Simulation summary

Formula	Case	Method	Remark	Infrared intensity (per cell, field normal to the surface) [km/mol]
α-cristobalite SiO2(101) with a single-silanol density of 4.9 nm⁻²	band of the rock of CH2 bonded to C and Si (mixed with the antisymmetric Si-O stretch of O bonded to C and Si; one mode per cell) at the reacting site after the step O-H* + Si(nPr)(OMe)3 → O-Si(nPr)(OMe)2* + MeOH, lateral cell size 1.6 nm²	r²SCAN+rVV10	not checked against measurements; the product may have lower forms; less sure, as it couples to atoms that were held	2.2